We ran r²SCAN on HSE06 geometries on Ga-site Zn next to the H interstitial in zincblende GaP (F-43m) (charge -1, spin 1/2, about Cs symmetry, nucleus: P with 4 Ga at 2.36 to 2.38 Å, 2.38 Å from the atom with the most spin, mean of 2 alike) (remark: this charge is never the stable one) and found that its net spin on the atom (in its Voronoi cell) is 0.036 electrons.

We ran hybrid DFT (HSE06) on Se on Si's site next to interstitial F in diamond cubic Si (Fd-3m) (charge 0, spin 1/2, about Cs symmetry, nucleus: Se with 3 Si at 2.41 to 2.42 Å and 1 F at 2.50 Å, part of the defect, 2.42 Å from the atom with the most spin) (remark: probably depends on the cell's size; sensitive to the k-mesh) and found that its net spin on the atom (in its Voronoi cell) is 0.033 electrons, its net s spin on the atom (in its PAW sphere) is 0.016 electrons, its net p spin on the atom (in its PAW sphere) is 0.011 electrons and its net d spin on the atom (in its PAW sphere) is 0.001 electrons.

When vanadium (V, which isn't a vacancy) on Ge's site in diamond-cubic Ge (Fd-3m) (at the measured lattice, charge -1, spin 1, about Td symmetry, nucleus: Ge with 3 Ge at 2.44 Å and 1 V at 2.47 Å, 2.47 Å from the atom with the most spin, mean of 4 alike) is calculated with hybrid DFT (HSE06), the net spin on the atom (in its Voronoi cell) is -0.041 electrons, the net s spin on the atom (in its PAW sphere) is -0.015 electrons, the net p spin on the atom (in its PAW sphere) is -0.036 electrons and the net d spin on the atom (in its PAW sphere) is 0.008 electrons.

When Sn-site Ta next to Sn-site Zn in rutile SnO2 (charge 0, spin 1/2, about Cs symmetry, nucleus: Sn with 6 O at 2.01 to 2.14 Å, 2.14 Å from the atom with the most spin) is calculated with PBEsol on HSE06 geometries, the net spin on the atom (in its Voronoi cell) is -0.006 electrons.